We ran MACE-MPA-0+D3(BJ) (machine-learned potential) on Ba2BiNbO6 (C2/m, No. 12) and found that its cell volume per atom is 16 A^3/atom. We ran PBEsol on Ti3VCN (Imm2, No. 44) and found that its E_f is -1.0 eV per atom. We ran r2SCAN on SrPd (R-3m, No. 166) (remark: without LO-TO splitting) and found that its highest-frequency Γ mode without LO–TO splitting is 199 cm^-1. We ran PET-OMAD-S+D3(BJ) (machine-learned potential) on GaAlSeS (P3m1, No. 156) ((0001) biaxial strain, ε = -1%) and found that its cell volume per atom is 21 A^3/atom. When CaRhSn3 (I4mm, No. 107) is calculated with PET-OMAD-S (machine-learned potential), the E_f is -0.5 eV per atom. When CaAuSi (P-6m2, No. 187) is calculated with PET-OMat-S (machine-learned potential), the E_f is -0.7 eV per atom. We ran r2SCAN on TaPt (Cmcm, No. 63) ((010) biaxial strain, ε = +1.5%) and found that its a-axis length is 2.844 angstrom, its b lattice parameter is 10.24 angstrom, its unit-cell parameter c is 4.640 angstrom, its density ρ is 18.48 g/cc, its ⟨dNN⟩ is 2.685 angstrom and its shortest Ta–neighbor distance in the first coordination shell is 2.685 angstrom. We ran SevenNet-l3i5 (machine-learned potential) on YNi3Au2 (P6/mmm, No. 191) and found that its B0 is 130 GPa.